Formula	Space group	Case	Functional	Remark	¹⁷O C$_{Q}$ [MHz]	net spin within the atom's Voronoi cell [electrons]
alpha-Al2O3	R-3c	F on O's site next to Mg on Al's site, charge +1, spin 1/2, about C1 symmetry, nucleus: O with 4 Al at 1.86 to 2.01 Å, 2.62 Å from the atom with the most spin	r²SCAN on HSE06 geometries	HSE06, which gave the structure, may spread the hole too far	2.10	0.038
ordered Hf$_{0.5}$Zr$_{0.5}$O$_{2}$	#7	titanium at the hafnium position next to aluminum at the hafnium position (Ti$_{Hf}$–Al$_{Hf}$), polar orthorhombic phase, Hf and Zr in alternate (001) planes, charge -2, spin 1/2, about C1 symmetry, nucleus: O with 1 Ti at 1.98 Å and 2 Zr at 2.04 to 2.16 Å, 1.98 Å from the atom with the most spin	r²SCAN on HSE06 geometries	-	1.41	-0.005